DFT results

Formula	Symmetry	System	Method	Result
Cr2LiTe2O10	C2/m, monoclinic	-	PBE+U	lattice constant a 9.477 Å; unit-cell edge length b 6.051 Å; length of lattice vector c 8.657 Å; lattice angle β of the conventional cell 118.2 °
HfPbSr2O6	P4/mmm, tetragonal	under 8 GPa pressure	r2SCAN	lattice constant a 4.106 Å; length of lattice vector c 8.190 Å; calculated density 7.900 g/cm3; ⟨d_NN⟩ 2.203 Å; average of the 6 shortest interatomic distances from the Pb site 2.067 Å